Task: estimate the rev-vdW-DF2//r2SCAN+rVV10 result for the etch step (*Si)2(*SiH)SiH + HF(g) + HF(g) → (*Si)2(*SiH)SiF + HF(g) + H2(g) (HF replacing H, with a second HF as the proton's relay) on silicon (100)-(2×1) with a single hydrogen on each dimer atom (lateral cell area of 1.18 nm²) (remark: r2SCAN+rVV10 missed its lab check on barriers).
Answer: forward activation barrier starting from the adsorbed reactant 1.05 eV, ETS relative to the separated reactants 0.57 eV and reverse barrier from the adsorbed products 1.94 eV

Task: estimate the HSE06-D3(BJ)//r2SCAN+rVV10 result for the ligand transfer O* + SOCl2 → O-SOCl* + Cl*, which hands Cl to a top Si atom (originally bonded to 4 O) on amorphous SiO2 with 1.4 free OH per nm² (1.45 nm² cell) (remark: not checked against measurements; one patch of a glass that a learned potential made; the barrier may be largely the molecule's release from another site; the site is in a strained three-membered ring; the surface is metastable, as it has a lower form).
Answer: forward activation barrier starting from the adsorbed reactant 1.77 eV, ETS relative to the separated reactants 0.96 eV, reverse activation energy 2.44 eV and overall activation energy, taken as the largest climb from any state to a later one 1.77 eV